DFT results

amorphous GaZnO_x (Ga/Zn = 2/1), O atom (bonded to 2 Ga and 1 Zn; to 1 Ga and 2 Zn without the defect; 1.83 Å from the defect) at an O vacancy holding one H (charge -1; as H on metal; the missing O was bonded to 2 Ga and 1 Zn; nearest metals Zn at 1.8 Å, Ga at 1.8 Å, Ga at 2.4 Å, Ga at 3.0 Å and Ga at 3.2 Å)
functional: r2SCAN
remark: not checked against measurements; a learned potential made the glass; it may ionize in a larger cell; metals trap two of the electrons; without the cell's charged background, about 0.2 eV higher per unit of positive charge; with the core hole its sign may differ
initial-state O 1s core-level binding energy shift relative to the O average in the defect-free film: -0.80 eV
ΔEB(O 1s, initial state) with respect to the same site in the defect-free cell: -0.16 eV

amorphous In-Ga-Zn oxide (In:Ga:Zn = 2:1:2), O atom (bonded to 3 In; 3.33 Å from the defect) at an O vacancy (charge 0; the missing O was bonded to 2 In and 2 Ga; nearest metals In at 1.9 Å, Ga at 2.1 Å, Ga at 2.2 Å, In at 2.4 Å and Zn at 2.9 Å)
functional: r2SCAN
remark: not checked against measurements; a learned potential made the glass; it may ionize in a larger cell; with the core hole its sign may differ
initial-state O 1s core-level binding energy shift relative to the O average in the defect-free film: 0.12 eV
ΔEB(O 1s, initial state) with respect to the same site in the defect-free cell: 0.08 eV

amorphous InGaO_x (In/Ga = 1/5), O atom (bonded to 2 Ga; 3.95 Å from the defect) at interstitial H (charge -1; as a hydroxyl; nearest metals Ga at 2.4 Å, Ga at 2.5 Å, Ga at 2.5 Å, Ga at 2.7 Å and Ga at 2.8 Å)
functional: r2SCAN
remark: not checked against measurements; a learned potential made the glass; metals trap two of the electrons, and in HSE06 such forms are almost never as stable as charge +1; without the cell's charged background, about 0.2 eV higher per unit of positive charge; with the core hole its sign may differ
initial-state O 1s core-level binding energy shift relative to the O average in the defect-free film: -0.69 eV
ΔEB(O 1s, initial state) with respect to the same site in the defect-free cell: 0.11 eV

non-crystalline In–Ga–Zn oxide with [In]:[Ga]:[Zn] = 2:3:1, O atom (bonded to 3 In and 1 Ga; 3.11 Å from the defect) at an O vacancy holding one H (charge +1; as H on metal; the missing O was bonded to 1 In, 1 Ga and 1 Zn; nearest metals In at 1.7 Å, Zn at 2.1 Å, Ga at 2.4 Å, In at 3.2 Å and In at 3.4 Å)
functional: r2SCAN
remark: not checked against measurements; a learned potential made the glass; includes a lasting rearrangement of the glass; without the cell's charged background, about 0.2 eV higher per unit of positive charge; with the core hole its sign may differ
initial-state O 1s core-level binding energy shift relative to the O average in the defect-free film: 1.07 eV
ΔEB(O 1s, initial state) with respect to the same site in the defect-free cell: 0.09 eV